Simulation summary

| Crystal | Symmetry | System | Functional | Remark | Result | measured |
|---|---|---|---|---|---|---|
| Mg2Cd2STeSe2 | #38 | - | DFT (r2SCAN) | - | mean electronic relative permittivity 5.315; long-wavelength refractive index (mean over directions) 2.305 | - |
| CaMg3H4N4 | P2 | - | SOGGA | - | mean electronic relative permittivity 4.241; long-wavelength refractive index (mean over directions) 2.059 | - |
| ZrBa2Li2SeS4 | #12 | - | DFT (r2SCAN) | doubtful | mean electronic relative permittivity 5.378; long-wavelength refractive index (mean over directions) 2.319 | - |
| Y2Ag2TeSe3 | Cm | - | DFT (PBEsol) | doubtful | mean electronic relative permittivity 10.45; long-wavelength refractive index (mean over directions) 3.232 | - |
| ZrAg2K2S4 | #21 | - | DFT (r2SCAN) | - | mean electronic relative permittivity 4.340; long-wavelength refractive index (mean over directions) 2.083 | - |
| NaLuRuH6 | F-43m | - | HLE16 | - | mean electronic relative permittivity 4.866; long-wavelength refractive index (mean over directions) 2.206; birefringence (extraordinary less ordinary index) 0.000 | - |
| AgHI2 | #140 | in the KHI2 lattice | DFT (PBEsol) | doubtful | mean electronic relative permittivity 6.038; long-wavelength refractive index (mean over directions) 2.457 | - |
| GaBiO3 | #54 | ε_[001] = +1.2%, uniaxial | DFT (PBEsol) | - | mean electronic relative permittivity 5.299; long-wavelength refractive index (mean over directions) 2.302 | - |
| Al2MgO4 spinel | - | - | DFT (r2SCAN) | - | mean electronic relative permittivity 2.903; long-wavelength refractive index (mean over directions) 1.704; birefringence (extraordinary less ordinary index) 0.000 | electronic permittivity = 2.95 (square of refractive index, labelled sodium D line), refractive index = 1.72 (spinel, visible light) |
| Ca4AsSeSCl | #119 | - | DFT (PBEsol) | doubtful | mean electronic relative permittivity 6.180; long-wavelength refractive index (mean over directions) 2.486 | - |
| TlHBr | #71 | - | DFT (PBEsol) | - | mean electronic relative permittivity 3.920; long-wavelength refractive index (mean over directions) 1.980 | - |
| Rb2I2BrCl | #8 | (1,1) superlattice | N12 | - | mean electronic relative permittivity 3.188; long-wavelength refractive index (mean over directions) 1.786 | - |